Simulation summary

[BLYP] D022 vanadium trialuminide (I4/mmm, No. 139), Mn at the Al position (Mn_Al) (site 1 of 2), 16.7% Mn substitution: density of states N(E) averaged over approximately EF ± 0.4 eV = 0.796 states/eV per atom, electron spin polarization in an energy window around EF = 20.92 %, total spin moment per cell = 3.367 μB, maximum local spin moment = 2.967 μB
[WC] ordered ZnS0.8Se0.2 (I-4, No. 82) (remark: doubtful: it includes the strain energy of another functional's geometry): ΔEf = -0.73 eV per atom
[HSE06] (010)-oriented MnP-type iridium monosilicide surface (Pnma, No. 62), slab thickness = 4.9 Å: calculated bandgap energy = 0.00 eV
[HSE06] ordered Sc3.5Ga1.5N (Cmmm, No. 65), neutral Sc vacancy (V_Sc) (site 1 of 4), 24-atom supercell, elemental reference states (remark: doubtful: it includes the strain energy of another functional's geometry): defect formation energy = 2.52 eV
[HSE06] (110)-oriented Hf2ZnIn surface (P4/mmm, No. 123), slab thickness = 6.4 Å: electron work function = 3.85 eV
[r²SCAN+SOC] MgAgAs-type LuPtSb, As at the Sb position (As_Sb), 1 of 8 replaced: calculated HOMO-LUMO gap = 0.000 eV
[r²SCAN+SOC] ordered PtS0.25Se1.25Te0.5 (P3m1, No. 156), Cl at the Se position (Cl_Se) (site 1 of 5), 1 of 15 replaced: density of states N(E) averaged over approximately EF ± 0.4 eV = 0.318 states/eV per atom
[PBEsol] AgCu7 (Fmmm, No. 69): density of states N(E) averaged over approximately EF ± 0.4 eV = 0.299 states/eV per atom
[PBEsol] ordered LaGa0.5Al2.5 (Amm2, No. 38): polycrystalline shear modulus in the Voigt-Reuss-Hill approximation = 40.79 GPa, isotropic Young's modulus in the Voigt–Reuss–Hill (VRH) scheme = 102.1 GPa, ν_VRH = 0.251, longitudinal sound velocity vl (polycrystalline) = 5.135 km s⁻¹, polycrystalline shear wave velocity = 2.960 km s⁻¹, elastic-constant Debye temperature TD = 351.9 K
[DSH] Ca2Ta2O7 (Fd-3m), C substituting for O (next to 4 Ca), 1 in 28: calculated largest gap near EF = 2.177 eV, calculated HOMO-LUMO gap = 2.177 eV, total spin moment per cell = 2 μB, maximum local spin moment = 1.325 μB
[SOGGA] IrNi7 (Fm-3m, No. 225), Ru at the Ir position (Ru_Ir), 1 of 4 replaced: density of states N(E) averaged over approximately EF ± 0.4 eV = 1.612 states/eV per atom, electron spin polarization in an energy window around EF = -42.28 %, maximum local spin moment = 0.816 μB
[PBEsol] Y2PtAs2 (P63mc, No. 186): V/N = 21.3 Å³ per atom